Calculated properties

Formula	Symmetry	System	Functional	Remark	Result
LaCI	C2/m, No. 12	2D sheet, 1 ML	PBE+D3(BJ)	-	mean distance to the nearest neighbour 2.360 Å; height between the outermost atoms 7.368 Å; lattice constant a 4.128 Å; lattice constant b 7.558 Å
MgCd2Zn5O8	P3m1	Fe substituting for Zn (site 2 of 5), 1 in 15	DFT (PBEsol)	doubtful: the moment doesn't fit the electron count, so bands are partly filled on this k-mesh	net spin moment of the cell 4.903 μB; largest spin moment on one atom 3.429 μB